DFT results

Mo<sub>2</sub>C (Pbcn), Ag-for-Mo substitution (Ag<sub>Mo</sub>), rich limits set by the pure elements or spontaneous vacancies, ignoring other compounds; optB86b-vdW on r2SCAN geometries (remark: not checked against measurements); solution energy (Mo-rich, Ag from bulk Ag) 2.82 eV; solution energy (C-rich, Ag from bulk Ag) 2.54 eV
HfZrO<sub>4</sub> (Pc), Sc–Sc complex (Sc<sub>Hf</sub>–Sc<sub>Hf</sub>), polar orthorhombic phase, Hf and Zr in alternate (001) planes, charge -1, spin 1/2, about C1 symmetry, nucleus: Zr with 7 O at 2.04 to 2.25 Å, 2.25 Å from the atom with the most spin; HSE06 (remark: this charge is never the stable one; the isotropic part is numerically unsure by about 3 MHz; the isotropic part lacks core polarization); principal ⁹¹Zr hyperfine value (smallest in size) 9.26 MHz; principal ⁹¹Zr hyperfine value (middle in size) 9.39 MHz; principal ⁹¹Zr hyperfine value (largest in size) 10.1 MHz
fluorinated (-111) surface of monoclinic HfO<sub>2</sub> with 18.3 F atoms per nm², reaction Hf(en)* + 4 F* → Hf vacancy + HfF4(en)(g) (en = ethylenediamine) at a top Hf atom (originally bonded to 6 F; already out on the surface, 6.3 Å from its lattice site), in a rebuilt form of the surface, 1.31 nm² cell; HSE06-D3(BJ)//r2SCAN+rVV10 (remark: not checked against measurements; includes a rearrangement of the surface; the surface has many rebuilt forms, and lower ones may exist; the surface is metastable, as it has a lower form); desorption energy of the etch product 3.57 eV
amorphous In-Ga-Zn oxide (In:Ga:Zn = 1:4:1), H atom (neighbours Ga at 1.54 Å (which has 3 O); nearest O at 2.50 and 2.58 Å) at interstitial H (charge -1; as H on metal; nearest metals Ga at 1.5 Å, Ga at 2.6 Å, Ga at 2.6 Å, In at 2.9 Å and Zn at 3.2 Å); HSE06 on r2SCAN geometries (remark: such values missed their lab check, which had only other elements; a learned potential made the glass; usually not the lowest form at this charge; includes a lasting rearrangement of the glass); quadrupole coupling C_Q of ²H 0.079 MHz; field-gradient asymmetry η 0.06
amorphous gallium zinc oxide with an atomic Ga:Zn ratio of 1:1, Zn atom (bonded to 4 O; 3.63 Å from the defect) at an O vacancy holding one H (charge -1; as H on metal; the missing O was bonded to 1 Ga and 3 Zn; nearest metals Ga at 1.8 Å, Zn at 2.6 Å, Zn at 2.6 Å, Zn at 2.7 Å and Ga at 2.8 Å); LAK on r2SCAN geometries (remark: such values missed their lab check; a learned potential made the glass; metals trap two of the electrons; includes a lasting rearrangement of the glass); quadrupole coupling C_Q of ⁶⁷Zn -14.7 MHz
cyclo[C(CH<sub>3</sub>)CH<sub>2</sub>CH<sub>2</sub>CH<sub>2</sub>CH]* on Si-terminated HfSi(210) (b < c < a setting); RPBE//rev-vdW-DF2 (remark: the same calculation in rev-vdW-DF2 missed its lab check); adsorption energy (negative if bound) 0.13 eV; formation energy (against CH4(g) and H2(g)) 6.11 eV
third transition state in the aqueous cleavage of the Si-N bond of Si(OSiH3)(NH2)2-NHSiH3 (a cluster model of silicon oxynitride) by H2PO4⁻, 3 further explicit waters, etchant at 1 mol/L, associative path; at this point: Si-N breaks; ωB97M-V/SMD//B3LYP-D4; Si-N Wiberg bond order (bond to the leaving group) 0.08; intrinsic atomic orbital charge on the central Si 1.85 e; intrinsic atomic orbital charge on the leaving N -1.02 e
(112)[1-10] symmetric tilt grain boundary in C11b MoSi2, pulled along its normal at 0 K with the lateral lattice held, 42-site bicrystal 4.5 Å across at its narrowest with boundaries 14 Å apart, 450 eV cutoff; r2SCAN (remark: not checked against measurements; usually a few % past an instability); ideal tensile strength (the highest normal stress) 23.5 GPa
near-interface H interstitial at Al<sub>2</sub>O<sub>3</sub> on In<sub>0.5</sub>Ga<sub>0.5</sub>As(110), 0.3 Å into the amorphous Al2O3 from interface 2, the lower (110) face of In0.5Ga0.5As against Al2O3, bonded to 1 As at charge +1, bonded to 1 As at charge -1; HSE06 (remark: one site in one model; includes a wider rearrangement of the stack; this method missed its lab check); effective correlation energy U (charge 0) 0.32 eV
amorphous silicon oxyfluoride (SiOF) whose F atomic fraction is 7% (represented by Si<sub>36</sub>F<sub>8</sub>O<sub>68</sub>), reaction Si-O + H2S → Si-SH + H-O of one molecule with one Si-O bond, at one 1.62 Å bond picked as typical, with the attacked Si bonded to 4 O, and the leaving O to 2 Si at an angle of 142° to the bond; r2SCAN+rVV10 (remark: this method missed its lab check on reaction energies; the glass is a bond-switching model); free energy of reaction (each gas at 1 bar, 25 °C) 2.00 eV; free energy of reaction (each gas at 1 bar, 400 °C) 2.62 eV; free energy of reaction (each gas at 1 bar, 900 °C) 3.38 eV
α-quartz SiO2(0001) with 9.7 geminal silanols per nm², S atom (bonded to O of the surface; accepting an H bond from O) of adsorbed atomic S, coverage 0.70 per nm²; HSE06 ΔSCF on r2SCAN+rVV10 geometries (remark: not checked against measurements; at best metastable, as a reacted form is lower); core-level S 2p3/2 binding-energy shift (relative to S bonded to 2 H in gaseous H2S) -2.06 eV
OH on As's site in free-standing monolayer arsenene (buckled honeycomb); r2SCAN+rVV10; most stable charge with Fermi level in mid gap 0.00 e
C on Si's site with added H near the interface of SiO2 on Si0.75Ge0.25(001) strained to Si, 3.5 Å into the Si0.75Ge0.25 from interface 1; r2SCAN (remark: one site in one model; this method missed its lab check); C-H bond length (charge state 0) 1.116 Å; harmonic C-H stretch wavenumber (charge state 0) 2612 cm-1; anharmonic C-H stretch wavenumber (charge state 0) 2260 cm-1; harmonic C-D stretch wavenumber (charge state 0) 1917 cm-1; anharmonic C-D stretch wavenumber (charge state 0) 1739 cm-1
cubic GaAs, vanadium-for-Ga substitution, in its lowest form at each charge; HSE06 (remark: a charge isn't stable at this strain); change in formation energy at a hydrostatic volume change of +1.5% (charge -1, Fermi level at the valence band top) -33 meV; change in formation energy at +2% biaxial strain in the (001) plane in the most favourable orientation (charge -1, Fermi level at the valence band top) -242 meV
C substitution for Si at the Si-terminated CoSi<sub>2</sub>(111) ∥ N-terminated wurtzite AlN(000-1) CSL interface, one solute atom per 1.10 nm², matched at 9:13 surface cells, rotated by 13.9°, AlN strained by 0.7% and 0.7%; RPBE (remark: the same calculation in r2SCAN missed its lab check; an idealized interface, with no sites tried inside the AlN; may depend strongly on the coverage; the conductor would break within itself first; includes a transfer of charge that parted faces wouldn't have); Rice-Wang change in the work of separation per solute atom (negative if embrittling) (solute on the AlN fracture surface) -2.29 eV
the aqueous cleavage of the Si-Cl bond of Si(SiH3)3-Cl (a cluster model of silicon after a halogen's etch) by acid hydrolysis with H3O⁺, 2 further explicit waters, etchant at 1 mol/L, associative path; LC-ωPBE-D3(BJ)/SMD//B3LYP-D4 (remark: this method missed its lab check; the change with temperature is unreliable; rough, as its top isn't a saddle; probably too high, as the hydronium must stay beside the bond); log10 of the Eyring rate per bond in s⁻¹ (80 °C, 1 mol/L of etchant) -0.9; log10 of the Eyring rate per bond in s⁻¹ (160 °C, 1 mol/L of etchant) 0.0
hydroxylated monoclinic ZrO2(-111), with 4.5 bridging OH per nm², O atom (bonded to C, and to Zr of the surface) of intact adsorbed tricarbonyl(1,3-cyclohexadiene)ruthenium, coverage 0.75 per nm²; r2SCAN ΔSCF on r2SCAN+rVV10 geometries (remark: not checked against measurements); core-level O 1s binding-energy shift (relative to O bonded to C in gaseous Ru(chd)(CO)3) -0.50 eV; initial-state part of the O 1s shift (relative to O bonded to C in gaseous Ru(chd)(CO)3) 0.56 eV; final-state (screening) part of the O 1s shift (relative to O bonded to C in gaseous Ru(chd)(CO)3) -1.06 eV
pristine NiSi(010) in the Pnma setting with b as the smallest lattice parameter, C atom (bonded to N and 3 C; C-N 1.49 Å, C-C 1.53 Å) of intact adsorbed SiH2(NHtBu)2, coverage 0.44 per nm²; RPBE ΔSCF on r2SCAN+rVV10 geometries (remark: its lab check passed, but had no case like this; the thin slab distorts; the surface is metastable, as it has a lower form); core-level C 1s binding energy (from the Fermi level, calibrated to one measured line) 286.51 eV
WC (P-6m2), Cr on W's site; r2SCAN; Bader charge of Cr 1.16 e; magnetic moment of Cr 0 μB; relaxation volume -3.6 Å³; shortest Cr-C distance 2.17 Å; shortest Cr-W distance 2.81 Å
rutile GeO<sub>2</sub>, Si–vacancy complex (Si<sub>Ge</sub>–v<sub>O</sub>), charge +2, C2v symmetry, local vibrational mode: the only one, mainly a stretch of O-Si; r2SCAN; share of the mode's kinetic energy (on an O 1.66 Å from the defect's Si) 0.67; share of the mode's kinetic energy (on the defect's Si) 0.14; share of the mode's kinetic energy (on a nearby O) 0.10
amorphous indium zinc oxide with an atomic In:Zn ratio of 5:1, In atom (neighbours O at 2.13, 2.17, 2.19, 2.20 and 2.37 Å; H at 1.91 Å; nearest metal Zn at 2.75 Å; 1.91 Å from the defect) at interstitial H (charge -1; as H on metal; nearest metals In at 1.9 Å, In at 1.9 Å, In at 3.2 Å, In at 3.2 Å and In at 3.5 Å); LAK ΔSCF on r2SCAN geometries (remark: not checked against measurements; a learned potential made the glass; usually not the lowest form at this charge; includes a lasting rearrangement of the glass; without the cell's charged background, about 0.2 eV higher per unit of positive charge); core-level In 3d binding-energy shift (relative to its element's mean in the defect-free film) 0.05 eV
cubic BN (F-43m) doped with Si on 1.56% of the N sites (1.3×10²¹ cm⁻³), periodic array of neutral dopants, at the undoped r2SCAN lattice, site symmetry 3m, no spin-orbit coupling; HSE06 on r2SCAN geometries (remark: not checked against measurements; another form is close in energy, and other methods may prefer it; other states lie between the host-like edges); theoretical change in the band gap on doping (between the host-like band edges) 0.178 eV; theoretical gap between the doped cell's filled and empty bands (at the sampled k-points) 1.177 eV
Al4Ca (I4/mmm), rearranged defect that began as C on Al's site, begun on the 4d Al site; LAK + defect scattering theory (remark: not checked against measurements; a host atom left its site as it relaxed; may depend on the cell's size); residual resistivity in the dilute limit (averaged over directions) 73.4 μΩ cm per at.%
wurtzite ZnO(0001) sandwiched between short-circuited Hf(0001) electrodes, 8 cation planes thick, hcp Hf strained to fit the film, single domain, at the interface that the polarization points away from; r2SCAN+rVV10 (remark: not checked against measurements; an interface reacted); areal density of contacts from the film's O to the electrode's Hf 33.3 per nm²; shortest length of contacts from the film's O to the electrode's Hf 2.04 Å; mean length of contacts from the film's O to the electrode's Hf 2.05 Å
non-crystalline Al<sub>2</sub>O<sub>3</sub> carrying 7.2 OH per nm² of surface, C atom (bonded to 3 H and O; C-O 1.44 Å) of intact adsorbed SiPh(OMe)3, coverage 0.45 per nm²; PBEsol ΔSCF on r2SCAN+rVV10 geometries (remark: its lab check passed, but had no case like this; one small patch, and a learned potential made the glass; the surface is metastable, as it has a lower form); core-level C 1s binding energy (from the vacuum level of the adsorbate-free surface, calibrated to one measured line) 291.88 eV
Co interstitial in a-As<sub>2</sub>Se<sub>3</sub>, Fermi level at mid-gap; r2SCAN (remark: this method missed its lab check; a learned potential made the glass; the guest binds to a flaw of the glass in some cells); most stable charge state 0.00 e
Ni(CH<sub>3</sub>N(CH<sub>2</sub>)CH<sub>2</sub>CH<sub>2</sub>N(CH<sub>3</sub>)CH<sub>3</sub>)Cl<sub>2</sub> on Al-terminated Ni<sub>2</sub>Al<sub>3</sub>(10-11); rev-vdW-DF2 (remark: this method missed its lab check); formation energy (against Ni(s), CH4(g), NH3(g), HCl(g) and H2(g)) 0.36 eV
Sn on In's site near the interface of amorphous HfO2 on amorphous In3GaZn2O8, 4.0 Å into the amorphous In3GaZn2O8 from interface 2, at a site bonded to 5 O; HSE06 (remark: one site in one model); net spin moment (charge state +1) 0.00 μB; length of the Sn atom's shortest bond, to O (charge state +1) 1.975 Å; intrinsic atomic orbital (IAO) charge of the Sn atom (charge state +1) 1.71 e
non-crystalline InGaZnO<sub>4</sub> carrying 6.9 OH per nm² of surface, adsorbed product of the step O-W(NtBu)2(NMe2)* + H2O → O-W(NtBu)2(OH)* + HNMe2 (earlier: W(NtBu)2(NMe2)2 binds at O-H and loses NMe2 as HNMe2), coverage 0.86 per nm²; r2SCAN on r2SCAN+rVV10 geometries (remark: one small patch, and a learned potential made the glass; the surface is metastable, as it has a lower form; the product may have lower forms); shift of the vacuum level by the adsorbate (relative to the adsorbate-free surface) -0.55 eV
rhombohedral Bi<sub>2</sub>Se<sub>3</sub> (R-3m), N-for-Se substitution (N<sub>Se</sub>), on the 6c site with 3 Bi neighbours at a mean 2.85 Å; DD-RSH-CAM + a hydrogenic model with r2SCAN's band mass (remark: spin-orbit coupling matters here, and is left out; this method missed its lab check); transition level above valence band (0/-1) 0.00 eV; transition level below conduction band (0/-1) 0.75 eV
reaction Mo(CH2CHCH2)Cp(CO)2* → Mo(CH2CCH2)Cp(CO)2* + H* on Mo(321) precovered with 10.8 NH per nm², 1.67 nm² cell; RPBE//rev-vdW-DF2; energy of the transition state relative to the gas-phase reactant 1.78 eV
a-HfO<sub>2</sub>-coated a-InGaZn<sub>4</sub>O<sub>7</sub>, O atom (bonded to 1 H at 0.99 Å, 1 Zn at 2.05 Å and 1 In at 2.15 Å; bonded to the added H; 3.4 Å into the amorphous InGaZn4O7 from the interface) at an O vacancy with added NH (charge +6; 1.6 Å into the amorphous InGaZn4O7 from the interface) in a stack; PBEsol ΔSCF on HSE06 geometries (remark: atoms' shifts narrowly missed their lab check; one small model of the interface; includes a wider rearrangement of the stack; an unsure alignment; atoms move off their sites; the passivant doesn't stay bonded at the defect); core-level O 1s binding-energy shift (relative to the same atom without the defect) 1.11 eV; initial-state part of the O 1s shift (relative to the same atom without the defect) 0.50 eV; final-state (screening) part of the O 1s shift (relative to the same atom without the defect) 0.61 eV